Simulation summary

Compound; Symmetry; Case; experiment; Theory; Ionization energy [eV]
zinc-blende InSb; F-43m; (110) surface, 14.1 Å film; ionisation energy = 4.77 eV (single crystal, (110) face, photoelectric threshold); DFT-PBE; 4.52
monoclinic gallium sesquiselenide(010); -; 17.5 Å film; -; DFT-PBEsol; 5.37
chalcopyrite magnesium silicon nitride(110); I4̄2d; 11.4 Å film; -; DFT-PBEsol; 5.37
Al5GaSb6; Cm; (010) surface, 19.8 Å film; -; DFT-r2SCAN; 4.99
ordered In₀.₂₅Ga₀.₂₅Al₀.₅Sb(112̄0); R3m; 8.8 Å film; -; DFT-PBEsol; 4.74
Sc2AlN3; -; (10-10) film, about 8 Å thick ({211} on the underlying cubic axes), with Y for the outermost Sc; -; r2SCAN+rVV10; 3.16
ordered Hf₀.₅Zr₀.₅Se₂; C2/m; isolated sheet, 3 layers; -; r2SCAN+rVV10; 5.81
diamond cubic elemental silicon(110); -; 5.8 Å film, hydrogen-capped; -; DFT-PBEsol; 4.83